Calculated properties

According to DFT-r2SCAN, the (101) surface of beryllium dihydride (I-42d) (remark: may be polar) has an E_surf of 1.59 J m⁻².
According to r2SCAN+U, divanadium pentoxide (P4_2/m) has a magnetization M of 0.00 μB/atom.